DFT results

We ran GGA-PBE on monoclinic K6Si2O7 (P21/c, #14) ((100) in-plane biaxial strain of +1.5%) and found that its m_e* is 0.47 m_e. We ran revPBE on rhombohedral Cs2IBr (R-3m, #166) and found that its mean electronic dielectric constant ε_∞ is 2.569. We ran GFN1-xTB (tight binding) on Al3PAs2 (Imm2) and found that its minimum optical phonon frequency ω_min at the Γ point (imaginary modes negative) is 67.65 cm-1. When zinc-blende CdS (F-43m) is calculated with PBE0, the calculated smallest direct gap is 2.611 eV. Experiment gives it a band gap of 2.4 eV (zincblende, 300 K, direct). We ran r²SCAN on orthorhombic HfTaSi2 (Pmm2, #25) (at a pressure of 2.5 GPa) and found that its cell parameter a is 4.669 Å, its cell length b is 7.525 Å, its c lattice constant is 7.367 Å, its density is 10.67 g/cm3, its mean NN distance is 2.608 Å and its average first-shell bond length around the Hf site is 2.822 Å. We ran GGA-PBEsol on trigonal LiBaLaHf3O9 (P3m1, #156) and found that its calculated energy band gap is 3.5 eV. When rhombohedral Cu3TaSe3S (R3m, #160) is calculated with PET-OMat-S (machine-learned potential), the formation energy per atom is -0.5 eV atom⁻¹. We ran HSEsol on cubic CsKPtF6 (F-43m, #216) and found that its calculated smallest direct gap is 4.959 eV. When β-silicon carbide (-1.2% uniaxial deformation along [001]) is calculated with GLLB-SC, the m_e* is 0.30 m_e. Measurements on unstrained SiC (zincblende, F-43m) find an electron mass of 0.31 m_e. When NiCu (Pm-3m) is calculated with GGA-PBEsol, the mean Fermi velocity ⟨v_F⟩ is 2.101 10⁵ m/s, the largest local magnetic moment (spin contribution) is 0.166 μ_B and the relative energy E_rel vs. the CuPt-type polymorph is 77.37 meV/atom. When ZrSn2S6 (P-3m1) is calculated with DFT-LDA, the hole effective mass m_h* harmonically averaged over directions is 0.835 m_e. We ran r²SCAN on Na2Mn3SbO8 (P31c) and found that its largest local magnetic moment (spin contribution) is 3.770 μ_B. When Pd5AuSn2 (Amm2) is calculated with WC (remark: doubtful: it includes the strain energy of another functional's geometry), the formation energy per atom is -0.4 eV atom⁻¹. We ran GGA-PBEsol on tetragonal TaSbSe5 (I4mm, #107) and found that its V/N is 45 Å³ per atom. We ran GGA-PBEsol on monoclinic NbW (P21/m, #11) (remark: doubtful: it includes the strain energy of another functional's geometry) and found that its formation energy per atom is 0.0 eV atom⁻¹. When a freestanding sheet of MoZrS4 is calculated with GGA-PBE (remark: doubtful), the electronic DOS in a window of about ±0.2 eV centered on the Fermi energy is 0.614 states/eV per atom.